First-principles data

formula  case  functional  remark  oxygen-17 quadrupolar coupling C_Q [MHz]  quadrupolar asymmetry parameter η_Q
gallium zinc oxide (amorphous, 2 Ga per 1 Zn)  O atom (bonded to 2 Ga at 1.79 to 1.82 Å), defect-free quenched configuration #4  r2SCAN  such values missed their lab check; a learned potential made the glass  5.35  0.71